Simulation summary

| Formula | Space group | System | Method | Remark | Result |
|---|---|---|---|---|---|
| ScCo2Si2 | I4/mmm | r2SCAN structure | HSE06 + Boltzmann transport with a constant mean free path | the same calculation in r2SCAN missed its lab check; a component's sign depends on the scattering that is assumed | ordinary weak-field Hall coefficient at 295 K (negative if electron-like) (field along a) 3.37 ×10⁻¹⁰ m³/C; ordinary weak-field Hall coefficient at 295 K (negative if electron-like) (field along c) 0.336 ×10⁻¹⁰ m³/C; ordinary weak-field Hall coefficient at 295 K (negative if electron-like) (averaged over directions) 2.36 ×10⁻¹⁰ m³/C |
| fcc gold | - | vacancy-mediated vanadium diffusion on the gold sublattice, path: the lowest for long-range travel | r²SCAN | a doubtful electronic state | migration barrier 0.91 eV |